crystal & symmetry & system & method & remark & result & lab value \\
\hline
monoclinic BaNbP2O8 & No. 12 & S at the O position (S_O) (site 2 of 3), 1 in every 24 substituted & r2SCAN & - & substitution energy E_sub 2.87 eV & - \\
rhombohedral Mg3Au2Ag2 & No. 166 & (0001) surface, 13.4 Å thick film & r2SCAN & - & mean nearest-neighbor separation 2.732 Å; vertical distance between the film's topmost and bottommost nuclei 11.99 Å; shortest interatomic contact 2.684 Å & - \\
orthorhombic Hg2SeTe & No. 31 & (110) surface, 12.0 Å thick film & TASK & - & ionization potential (IP) 5.59 eV & - \\
cubic Sc4Ru7Ge6 & No. 229 & Mn at the Ru position (Mn_Ru) (6-fold site), 1 in every 14 substituted & PBEsol & - & substitution energy E_sub 0.73 eV & - \\
NiAs-type IrSn & No. 194 & (010) surface, 10.3 Å thick film & SOGGA & - & density of electronic states g(E) within roughly 0.2 eV on either side of the Fermi level 0.432 states/eV per atom & - \\
monoclinic BaSeP2O8 & No. 12 & - & SevenNet-0 (machine-learned potential) & - & shear modulus (VRH average) 25.26 GPa; VRH Young's modulus 66.15 GPa; Voigt-Reuss-Hill Poisson ratio ν_VRH 0.309; longitudinal wave velocity of the polycrystalline aggregate 4.847 km s⁻¹; polycrystalline shear wave velocity 2.547 km s⁻¹; Debye temperature from elastic wave velocities 348.2 K & - \\
tetragonal Hf4CuGa & No. 124 & neutral Hf vacancy defect (Vac_Hf), 24-atom host supercell & HSE06 & - & density of electronic states g(E) within roughly 0.4 eV on either side of the Fermi level 0.711 states/eV per atom & - \\
Ga6N5Sb & Pm & neutral Ga vacancy (site 4 of 6), 24-atom cell & OFR2 & - & density of electronic states g(E) within roughly 0.4 eV on either side of the Fermi level 0.300 states/eV per atom & - \\
RuWO5 & Amm2 & (110) surface, 4.0 Å film & r2SCAN & - & mean nearest-neighbor separation 1.808 Å; vertical distance between the film's topmost and bottommost nuclei 4.782 Å; shortest interatomic contact 1.665 Å & - \\
trigonal ZnO & No. 156 & neutral O vacancy defect (Vac_O) (site 2 of 5), oxygen-rich, 30 atoms/cell & r2SCAN+D3(BJ) & - & energy of formation 4.17 eV & - \\
NiTl2OsO6 & Fm-3m & Cr substituting for Ni, 1 in 4 & PBEsol+DMFT & not the ground state & largest screened d-shell local moment in the paramagnetic phase 2.768 Bohr magnetons; max. d-shell μ_inst 2.962 Bohr magnetons & - \\
monoclinic SnGe5Se3Te3 & No. 8 & neutral Se antisite on the Ge site (Se_Ge) (site 5 of 5), 36-atom host supercell & HSE06 & - & calculated energy separation between the highest filled and lowest empty states 0.000 eV & - \\
tetragonal Ag2HgSiS4 & No. 121 & - & r2SCAN & - & heat of formation -0.42 eV/atom & - \\
rhombohedral Mg2Zn3S3Te2 & No. 160 & - & PET-OMAD-S (machine-learned potential) & - & shear modulus (VRH average) 9.51 GPa; VRH Young's modulus 26.95 GPa; C11 87.09 GPa; C12 44.34 GPa; C13 33.74 GPa; C33 91.20 GPa & - \\
rhombohedral GeBi2Te4 & No. 166 & - & PBE0+SOC & - & calculated width of the largest electronic gap close to EF 0.658 eV; calculated energy separation between the highest filled and lowest empty states 0.658 eV & band gap 0.23 eV \\
orthorhombic Ga4PAs2Sb & No. 38 & neutral P vacancy defect (Vac_P), 32-atom host supercell & r2SCAN & - & mean radial shift ⟨Δr⟩ of the defect's first neighbours (negative if inward) -0.007 Å; maximum atomic displacement in the host lattice 0.452 Å & - \\
tetragonal Sc4TiAs5 & No. 87 & neutral As vacancy defect (Vac_As) (next to 4 Sc and 2 Ti), 40-atom cell, μi = μi(pure element) & HSE06 & doubtful: it includes the strain energy of another functional's geometry & energy of formation 3.23 eV & - \\
hexagonal CaRh6Ge3Sb & No. 187 & - & r2SCAN+D3(BJ)-ATM+SOC & - & density of electronic states g(E) within roughly 0.4 eV on either side of the Fermi level 0.380 states/eV per atom & - \\
tetragonal Ti4NbCN4 & No. 139 & - & PBEsol & - & heat of formation -1.63 eV/atom & - \\
HfZrNb2N4 & P-6m2 & neutral Hf vacancy, 32-atom cell & PBEsol & - & density of electronic states g(E) within roughly 0.4 eV on either side of the Fermi level 0.303 states/eV per atom & - \\
tetragonal MgZrZn2 & No. 123 & (110) surface, 8.7 Å thick film & r2SCAN & - & work function φ 3.85 eV & - \\
monoclinic Ga6P3As2Sb & No. 6 & - & r2SCAN & - & lattice parameter a 5.619 Å; unit-cell parameter b 3.985 Å; c 11.97 Å & - \\
trigonal SrPb5Te6 & No. 162 & - & mBJ & - & conduction-band effective mass 0.21 mₑ & - \\
cubic MgNbRuNi & No. 216 & - & r2SCAN & - & calculated Eg 0.00 eV & - \\